DFT results

Formula; Space group; System; Theory; Remark; Result
Al2O3; -; oxygen recoil atom, corundum, CN = 4 (Al), 190 atoms, 0 K, one run with E_PKA = 24.8 eV, direction [-0.77 -0.23 1 0.05], 53° off a PKA-to-ligand vector, impact parameter b = 0.6 Å to O 2.5 Å ahead; RPBE on r2SCAN geometries; not checked against measurements; trajectory maximum of E_pot − E_pot(perfect crystal) 19.57 eV
isolated neutral P–Ta atom pair; -; lowest state identified, spin-unrestricted SCF; scalar-relativistic Hartree-Fock; unlike r2SCAN's; 2M_S at R = 2 Å 2
a shorted capacitor of tetragonal (P4mm) KNbO3 (001) between Ag(001) electrodes; -; 17 cation planes thick, ending in KO, fcc Ag strained to fit the film, abrupt single-domain model; RPBE on r2SCAN+rVV10 geometries; "the same calculation in r2SCAN+rVV10 missed its lab check; sensitive to the k-mesh; carriers spilled into the film in r2SCAN+rVV10, so barriers and fields reflect a pinned band edge, not the interface; includes any change in the interface's bonding"; change in the interfacial barrier EC − EF on ferroelectric switching (P away from minus toward the electrode) 0.69 eV
amorphous SiO2 with 4.1 OH per nm²; -; "reaction O-H* + RuO4 → O-RuO3(OH)* at a full inhibitor layer of pivalic acid (bound by tBuCOOH + OH* → C5H9O2* + H2O; 2.8 per nm²), 1.45 nm² cell, gas at 10 Pa"; transition-state theory on rev-vdW-DF2//r2SCAN+rVV10; "not checked against measurements; one patch of a glass that a learned potential made; the product can fall back, so it assumes a further step that takes 1 s; the slab has a lower form; with estimated vibrations"; "common logarithm of the net per-site reaction rate in s⁻¹ at 150 °C, competition from other reactions ignored -22.1; common logarithm of the net per-site reaction rate in s⁻¹ at 250 °C, competition from other reactions ignored -20.2; common logarithm of the net per-site reaction rate in s⁻¹ at 350 °C, competition from other reactions ignored -18.9"
baddeleyite-type HfO2; -; interstitial molybdenum atom, charge -1, spin 1/2, about C1 symmetry, nucleus: O with 3 Hf at 2.12 to 2.14 Å and 1 Mo at 2.14 Å, 2.14 Å from the atom with the most spin; r2SCAN on HSE06 geometries; -; "CQ(¹⁷O) -1.84 MHz; integrated spin magnetization in the atom's Voronoi volume 0.044 electrons"
bare (111) face of iridium; -; reaction MoO2Cl2 → MoO2Cl* + Cl*, supercell area of 1.02 nm²; r2SCAN+rVV10; not checked against measurements; ΔEr for forming the adsorbed products from the non-interacting reactants -2.62 eV
Si0.5Ge0.5(100)-(2×1):H surface (initially one H per dimer atom) with HCl added at a coverage of 2.4 nm⁻²; -; recoil ejection of SiCl3 from the surface, SiCl3 with 1 Si-Ge bond to the surface given 3.928 eV of translational energy straight out along the normal, its Si starting 1.08 Å under the highest atom, single run in a 1.22 nm² cell at 0 K; r2SCAN molecular dynamics; -; "force on the SiCl3 group directed back towards the surface at 22.79 fs 1.79 eV/Å; force on the SiCl3 group directed back towards the surface at 46.99 fs 1.87 eV/Å; force on the SiCl3 group directed back towards the surface at 77.79 fs 1.77 eV/Å; force on the SiCl3 group directed back towards the surface at 119.59 fs 1.44 eV/Å; force on the SiCl3 group directed back towards the surface at 185.59 fs 0.47 eV/Å"
H2 adsorbed on H-precovered Ru(0001) with 7.9 H atoms per nm²; -; A = 1.02 nm²; rev-vdW-DF2; "this method missed its lab check on clean surfaces; it may split as it lands"; coverage-induced change in adsorption energy from the clean surface (positive if weaker) 0.00 eV
gaseous PtMe2; -; name: dimethylplatinum; binary-encounter-Bethe (BEB) theory on Hartree-Fock orbitals with an ωB97M-V threshold; "not checked against measurements; Hartree-Fock's electronic state may differ from DFT's"; "total ionization cross section at an incident electron energy of 10 eV 0.302 Å²; total ionization cross section at an incident electron energy of 12 eV 0.931 Å²; total ionization cross section at an incident electron energy of 15 eV 2.39 Å²; total ionization cross section at an incident electron energy of 20 eV 5.33 Å²; total ionization cross section at an incident electron energy of 30 eV 9.22 Å²; total ionization cross section at an incident electron energy of 50 eV 12.3 Å²"
regular homopolar Ge-Ge bond near the GeO2/Ge(001) interface; -; 1.1 Å into the Ge from interface 1, total charge 0, reaction: Ge-Ge + H2 → Ge-H + H-Ge; r2SCAN+rVV10; "one path at one site in one model; not checked against measurements"; back-reaction barrier, Eb,rev 1.48 eV
the gas-phase dissociative electron attachment e⁻ + GeH3(NMe2) → GeH3⁻ + NMe2; -; -; CCSD(T)//ωB97X-D3(BJ); not checked against measurements; thermochemical threshold at 0 K 1.48 eV
bare (111) face of copper; -; "reaction HfI4 → HfI3* + I* at a full inhibitor layer of ethanol (bound by EtOH → C2H5O* + ½ H2; 4.7 per nm²), supercell area of 1.48 nm²"; optB88-vdW//r2SCAN+rVV10; "not checked against measurements; from a constrained structure, not a true saddle; includes a rearrangement of the surface; the inhibitors move aside, over an unknown barrier"; "apparent barrier (transition state vs. separated reactants) -1.54 eV; change in transition-state energy on inhibition, inhibited minus uninhibited, most favourable site on each surface 0.42 eV"
amorphous InGaZnO4 quenched at 270 K/ps; -; "O atom (bonded to 1 In and 3 Zn; 2.66 Å from the defect) at an O vacancy holding two H (charge 0; as two H on metals; the missing O was bonded to 2 In and 1 Ga; nearest metals Ga at 1.8 Å, In at 2.3 Å, Zn at 2.8 Å, In at 2.9 Å and Zn at 3.5 Å)"; DFT-r2SCAN; "such values missed their lab check; a learned potential made the glass; includes a lasting rearrangement of the glass"; "¹⁷O quadrupolar coupling constant C_Q 2.23 MHz; EFG asymmetry parameter η 0.78"
6-atom Cu nanocluster on OH- and H-functionalized Si(100)-(2×1) (one of each per dimer, all OH along one edge of the row); -; lowest-energy geometry found, no chemical reaction with the support; rev-vdW-DF2; "the same calculation in r2SCAN+rVV10 missed its lab check; an atom lies within the surface; rests on an intact structure that is metastable against reacting with the surface"; "E/atom above the bulk metal 1.10 eV; per-atom atomization energy of the supported cluster, to free atoms and the bare surface 2.50 eV; energy required to break up into separate 4- and 2-atom clusters on the surface 0.83 eV; energy required to break up into separate 3- and 3-atom clusters on the surface 1.44 eV"
one adsorbed Ru atom on an Ag(110) substrate; -; -; transition-state theory on RPBE with r2SCAN+rVV10's prefactor; "the same calculation in r2SCAN+rVV10 missed its lab check on barriers; the adatom is metastable, as it's lower once it enters or rearranges the surface; the prefactor is assumed, and may be tenfold off"; "rate constant kex(25 °C) per path for exchange with a surface atom 1.5e+08 s⁻¹; rate constant kex(100 °C) per path for exchange with a surface atom 1.1e+09 s⁻¹; rate constant kex(250 °C) per path for exchange with a surface atom 9.7e+09 s⁻¹; rate constant kex(400 °C) per path for exchange with a surface atom 3.3e+10 s⁻¹"
monoclinic O2Zr; P21/c; arsenic incorporated on the zirconium sublattice, q = -2, S = 1/2, approximately C1 symmetry; PBEsol on HSE06 geometries; this charge is never the stable one; "total arsenic spin population 0.51 electrons; total oxygen spin population 0.34 electrons; total zirconium spin population 0.15 electrons"
isolated neutral Se–Ba atom pair; -; lowest of the calculated electronic states; scalar-relativistic r2SCAN; -; "highest occupied orbital eigenvalue εH at 2.2 Å -3.60 eV; highest occupied orbital eigenvalue εH at 2.4 Å -3.85 eV"
tetragonal Ga5Mg2; I4/mmm; r2SCAN-relaxed structure; r2SCAN+SOC; -; "ρ₀λ product along a (constant mean free path approximation) 16.8 ×10⁻¹⁶ Ω m²; product of bulk resistivity and electron mean free path for current along c, with constant mean free path 30.1 ×10⁻¹⁶ Ω m²; resistivity × mean free path (constant MFP, based on direction-averaged conductivity) 19.7 ×10⁻¹⁶ Ω m²"
neutral Si–Ge bond hydrolysis in SiH2(OH)–GeH3 (SiGe cluster model) in water; -; associative pathway in pure water, 3 extra explicit H2O; LC-ωPBE-D3(BJ)/SMD//B3LYP-D4; "this method missed its lab check; ωB97M-V's barriers for Ge and SiGe are far above those from measured etch rates"; "Gibbs free energy barrier at 25 °C (largest rise from the reactants or any preceding minimum) 101.0 kJ/mol; log10 of the pseudo-first-order Eyring rate constant per bond in s⁻¹ at 25 °C in pure water -4.9"
polar orthorhombic (Pca21) HfO2 with Sn on 6.25% of the cation sites; -; (001) film at -2% biaxial strain, one quasi-random Hf30Sn2O64 cell, single domain, axis 1 the long one and 3 along the polarization as counted from fluorite; DFT-PBEsol; not checked against measurements; effective piezoelectric coefficient d33,f of a clamped film along the film normal -2.05 pm/V
SiCl3CH3 adsorbed on C49 TiSi2(021) with Si termination (a < c < b setting); -; -; rev-vdW-DF2; this method missed its lab check; "ΔE_ads (negative for stable adsorption) -0.39 eV; ΔEf [CH4(g)/SiH4(g)/HCl(g)/H2(g) reference] -2.76 eV"
F-doped Rh(111) (one substitutional F in the topmost layer); -; F moves off-site on relaxation; rev-vdW-DF2; -; "signed vertical distance of F above the clean slab's top atoms 1.45 Å; shift of F from its lattice site 2.24 Å; shortest F–Rh distance 2.11 Å; F Bader charge -0.60 e; maximum host-atom displacement Δr_max 0.05 Å"
(111)-oriented CoSi2 with a bare surface ending in the atomic planes Si, Co, Si; -; "surface Si atom (bonded to 3 Co and 2 Si, and to O of the adsorbate; level with the adsorbate-free surface's top heavy atom) beside reacted acetic acid (split into C2H3O (on Co and Si) and OH (on Si)), surface coverage 0.91 nm⁻²"; PBEsol ΔSCF on r2SCAN+rVV10 geometries; "its lab check passed, but had no case like this; other products may be lower"; "Si 2p3/2 binding energy (referenced to the Fermi level, calibrated to one measured line) 99.82 eV; Si 2p3/2 core-level shift with respect to the substrate line 0.24 eV"
pair of neutral Ar atoms in vacuum; -; classical trajectories on the repulsive branch of the lowest potential curve found, at the stated c.m. energy; scalar-relativistic r2SCAN; this method missed its lab check on noble gases' repulsion below 80 eV; "transport cross-section σtr at E = 100 eV 3.73 Å²; transport cross-section σtr at E = 300 eV 2.06 Å²; transport cross-section σtr at E = 1000 eV 0.894 Å²; transport cross-section σtr at E = 3000 eV 0.384 Å²"